Crystal & Case & Theory & Remark & Result \\
\hline
HfF$_{4}$(100) with an extra HfF$_{4}$ formula unit & ligand transfer F* + Al(CH3)3 → CH3* + AlF(CH3)2, which hands CH3 to the added Hf atom (originally bonded to 6 F), in-plane supercell area: 1.52 nm2 & r2SCAN+rVV10 & - & length of the newly formed C-Hf bond in the product 2.16 Å \\
surface reaction BC(ads) → B(ads) + C(ads) on Ir(211) & - & harmonic transition-state theory on optB88-vdW//rev-vdW-DF2 & the same calculation in rev-vdW-DF2 missed its lab check on barriers & log10(k$_{f}$/s⁻¹) at 200 °C 4.1; log10(k$_{f}$/s⁻¹) at 300 °C 5.6; log10(k$_{f}$/s⁻¹) at 400 °C 6.7; log10(k$_{rev}$/s⁻¹) at 300 °C, per site at unit coverages 3.6 \\